the Boltzmann equation for a metal (r2SCAN, scaled by Ziman's formula, with PBEsol's spin-orbit correction) run on BaInSn (P3m1), spin-orbit: if heavy finished: Ziman resistivity ρe-ph at T = 77 K (r²SCAN plus SOC correction, if any) = 22.80 uOhm cm